Sc2AlGaO6 in R3 by DFT-PBEsol => density 4.544 g/cm³, mean distance to the nearest neighbour 1.957 Å, lattice constant a 5.103 Å, lattice constant c 13.74 Å, mean distance from Al to its 6 nearest neighbours 1.944 Å, mean distance from Ga to its 6 nearest neighbours 2.037 Å